Si dangling bond (backed by three O) with added O near the interface of SiO2 on the polar faces of 4H-SiC, 4.6 Å into the amorphous SiO2 from interface 1, the Si face, (0001), of 4H-SiC against SiO2 by HISS (remark: one site in one model; the site was built around H, so may be tight; a lower structure may be missing; the passivant also bonds to other atoms; not checked against measurements) → energy gain on capture of a free O atom (positive if bound) without change of the charge state -1 7.69 eV, energy gain on capture of a neutral O atom from vacuum (Fermi level at the centre of the 4H-SiC gap, positive if exothermic) 5.32 eV, binding energy with respect to free atomic oxygen for a Fermi level at the 4H-SiC conduction-band edge (positive means favourable) 7.69 eV
the gas-phase dissociation In(C5Me5)Me → InMe + C5Me5 by ωB97M-V//ωB97X-D3(BJ) (remark: not checked against measurements) → D_0 0.94 eV
4H-SiC (P63mc, no. 186), Vac_{C} defect, 4H polytype, charge -1, spin 1/2, on the quasi-cubic site of C, about Cs symmetry, nucleus: Si with 3 C at 1.88 to 1.93 Å, with the most spin, mean of 2 alike by DD-PBE0 on HSE06 geometries (remark: the isotropic part lacks core polarization) → ²⁹Si isotropic hyperfine coupling constant -279 MHz, ²⁹Si anisotropic hyperfine parameter b (with A∥ = a + 2b) -27.6 MHz
amorphous In-Ga-Zn oxide (In:Ga:Zn = 4:1:1), Ga atom (neighbours O at 1.82, 1.82, 1.84 and 1.96 Å; nearest metal Zn at 2.95 Å; 2.44 Å from the defect) at interstitial H (charge +1; as a hydroxyl; nearest metals Ga at 2.4 Å, In at 2.7 Å, In at 2.7 Å, Ga at 2.9 Å and Ga at 3.1 Å) by r²SCAN ΔSCF (remark: not checked against measurements; a learned potential made the glass; without the cell's charged background, about 0.2 eV higher per unit of positive charge) → ΔBE(Ga 2p) relative to the Ga mean in the defect-free film 0.30 eV
amorphous Ga-Zn oxide (Ga:Zn = 5:1), Ga atom (bonded to 5 O; 3.50 Å from the defect) at an O vacancy holding one H (charge +1; as H on metal; the missing O was bonded to 3 Ga; nearest metals Ga at 1.8 Å, Ga at 2.0 Å, Ga at 2.0 Å, Zn at 3.2 Å and Ga at 3.4 Å) by HSE06 on r²SCAN geometries (remark: such values missed their lab check; a learned potential made the glass; includes a lasting rearrangement of the glass) → ⁷¹Ga quadrupole coupling C_Q (eQV_zz/h) 37.6 MHz
alpha-quartz SiO2 (P3221, no. 154), Hf_{Si}–O_{i} pair, charge 0, C1 symmetry by RPBE at r²SCAN's lattice → oxygen–oxygen bond distance in the defect centre 1.566 Å
InGaZnO4 (amorphous, low density, 5.24 g/cm³), In atom (with a share of the trapped electrons; neighbours O at 2.12, 2.27 and 2.35 Å; nearest metal Zn at 3.06 Å; 4.08 Å from the defect) at interstitial H (charge -1; as a hydroxyl; nearest metals Ga at 2.4 Å, Zn at 2.8 Å, In at 2.9 Å, Ga at 3.0 Å and Ga at 3.2 Å) by LAK ΔSCF on r²SCAN geometries (remark: not checked against measurements; a learned potential made the glass; it may ionize in a larger cell; metals trap two of the electrons, and in HSE06 such forms are almost never as stable as charge +1; includes a lasting rearrangement of the glass; without the cell's charged background, about 0.2 eV higher per unit of positive charge) → ΔBE(In 3d) relative to the In mean in the defect-free film -0.91 eV
gas-phase dissociative ionization e⁻ + TiCl(NMe2) → TiCl⁺ + NMe2 + 2 e⁻ by r²SCAN-D4//ωB97X-D3(BJ) (remark: not checked against measurements) → thermodynamic threshold energy at 0 K 10.68 eV